DFT results

formula & case & theory & remark & result \\
\hline
amorphous In-Zn oxide (In:Zn = 1:2) & O atom (bonded to 1 In and 3 Zn; 3.68 Å from the defect) at interstitial H (charge -1; as H on metal; nearest metals Zn at 1.7 Å, Zn at 1.7 Å, Zn at 2.6 Å, Zn at 2.7 Å and Zn at 2.9 Å) & r2SCAN meta-GGA & such values missed their lab check; a learned potential made the glass; usually not the lowest form at this charge; includes a lasting rearrangement of the glass & C_Q(¹⁷O) -1.11 MHz; EFG asymmetry parameter η 0.41 \\
amorphous In-Ga-Zn oxide (In:Ga:Zn = 1:4:1) & O atom (bonded to 3 Ga; 3.13 Å from the defect) at interstitial H (charge -1; as a hydroxyl; nearest metals Zn at 2.7 Å, In at 2.7 Å, In at 3.1 Å, Zn at 3.2 Å and Ga at 3.3 Å) & r2SCAN meta-GGA & such values missed their lab check; a learned potential made the glass; metals trap two of the electrons, and in HSE06 such forms are almost never as stable as charge +1 & C_Q(¹⁷O) 5.53 MHz; EFG asymmetry parameter η 0.42 \\
amorphous InGaZnO_x (In/Ga/Zn molar ratio 1/3/2) & O atom (bonded to 1 Ga and 2 Zn; 1.68 Å from the defect) at an O vacancy holding two H (charge +2; as one H on metal and a hydroxyl; the missing O was bonded to 2 Ga and 2 Zn; nearest metals Zn at 1.5 Å, Ga at 1.9 Å, Zn at 2.2 Å, Ga at 2.3 Å and Ga at 3.3 Å) & HSE06 on r2SCAN geometries & such values missed their lab check; a learned potential made the glass; the sign means little, as η is near 1 & C_Q(¹⁷O) 3.81 MHz \\
amorphous In-Ga-Zn oxide (In:Ga:Zn = 1:2:1) & O atom (bonded to 1 In and 2 Ga at 1.85 to 2.11 Å), defect-free, quenched sample 7 & r2SCAN with semicore states & such values missed their lab check; a learned potential made the glass & C_Q(¹⁷O) 4.79 MHz \\
amorphous InGaZnO_x (In/Ga/Zn molar ratio 3/1/1) & O atom (bonded to 3 In and 1 Ga; 2.71 Å from the defect) at an O vacancy with one H 2.7 Å away (charge -1; as H on metal; the missing O was bonded to 4 In; the metals nearest to the vacant site are In at 1.9 Å, In at 2.3 Å, In at 2.6 Å, In at 2.7 Å and In at 2.8 Å) & r2SCAN meta-GGA & such values missed their lab check; a learned potential made the glass; it may ionize in a larger cell; metals trap two of the electrons, and in HSE06 such forms are almost never as stable as charge +1 & C_Q(¹⁷O) -2.95 MHz; EFG asymmetry parameter η 0.62 \\
amorphous InGaZnO_x (In/Ga/Zn molar ratio 2/3/1) & O atom (bonded to 1 In and 3 Ga; 3.08 Å from the defect) at an O vacancy (charge 0; the missing O was bonded to 2 In and 1 Ga; nearest metals Ga at 1.5 Å, In at 2.4 Å, In at 2.5 Å, Zn at 2.9 Å and Ga at 2.9 Å) & HSE06 on r2SCAN geometries & such values missed their lab check; a learned potential made the glass & C_Q(¹⁷O) -2.48 MHz \\
In-Ga-O in the amorphous phase (In:Ga at. ratio 2:1) & O atom (neighbours Ga at 1.84 Å (which has 4 O), In at 2.19 Å (5 O), In at 2.44 Å (5 O), In at 2.44 Å (6 O); 2.33 Å from the defect) at an O vacancy (charge 0; the missing O was bonded to 2 In and 2 Ga; nearest metals Ga at 1.6 Å, In at 2.1 Å, Ga at 2.2 Å, In at 2.4 Å and Ga at 3.4 Å) & HSE06 on r2SCAN geometries & such values missed their lab check; a learned potential made the glass; the structure isn't a minimum in HSE06; the sign means little, as η is near 1 & C_Q(¹⁷O) -2.82 MHz; EFG asymmetry parameter η 1 \\
amorphous InGaZnO_x (In/Ga/Zn molar ratio 3/2/1) & O atom (bonded to 1 In, 1 Ga and 2 Zn; 3.30 Å from the defect) at an O vacancy holding one H (charge -1; as H on metal; the missing O was bonded to 2 In, 1 Ga and 1 Zn; nearest metals Zn at 1.8 Å, Ga at 2.0 Å, In at 2.2 Å, In at 2.6 Å and In at 3.3 Å) & r2SCAN meta-GGA & such values missed their lab check; a learned potential made the glass; it may ionize in a larger cell; metals trap two of the electrons, and in HSE06 such forms are almost never as stable as charge +1; includes a lasting rearrangement of the glass & C_Q(¹⁷O) 2.17 MHz; EFG asymmetry parameter η 0.40 \\
amorphous InGaZnO_x (In/Ga/Zn molar ratio 5/1/3) & O atom (bonded to 2 In and 2 Zn; 2.59 Å from the defect) at interstitial H (charge -1; as H on metal; nearest metals In at 1.8 Å, In at 1.9 Å, Zn at 2.7 Å, Zn at 3.4 Å and In at 3.4 Å) & HSE06 on r2SCAN geometries & such values missed their lab check; a learned potential made the glass; usually not the lowest form at this charge; includes a lasting rearrangement of the glass & C_Q(¹⁷O) -0.80 MHz \\
Ga-Zn-O in the amorphous phase (Ga:Zn at. ratio 1:1) & O atom (bonded to 3 Zn; to 4 Zn without the defect; 3.74 Å from the defect) at an O vacancy holding one H (charge +1; as H on metal; the missing O was bonded to 2 Ga and 2 Zn; nearest metals Ga at 1.8 Å, Ga at 2.1 Å, Zn at 2.4 Å, Zn at 2.4 Å and Zn at 3.5 Å) & r2SCAN meta-GGA & such values missed their lab check; a learned potential made the glass; the sign means little, as η is near 1 & C_Q(¹⁷O) 4.40 MHz; EFG asymmetry parameter η 0.90 \\
amorphous In-Ga-Zn oxide (In:Ga:Zn = 1:3:6) & O atom (bonded to 1 Ga and 3 Zn; 2.67 Å from the defect) at an O vacancy with one H 2.9 Å away (charge -1; as H on metal; the missing O was bonded to 1 Ga and 2 Zn; the metals nearest to the vacant site are Ga at 1.5 Å, Zn at 1.7 Å, Zn at 1.8 Å, Zn at 2.7 Å and Ga at 3.3 Å) & LAK on r2SCAN geometries & such values missed their lab check; a learned potential made the glass; metals trap two of the electrons, and in HSE06 such forms are almost never as stable as charge +1 & C_Q(¹⁷O) 3.28 MHz \\
Ga-Zn-O in the amorphous phase (Ga:Zn at. ratio 1:5) & O atom (bonded to 1 Ga and 3 Zn at 1.84 to 2.37 Å), pristine, quenched model 3 & LAK on r2SCAN geometries & such values missed their lab check; a learned potential made the glass & C_Q(¹⁷O) 3.03 MHz \\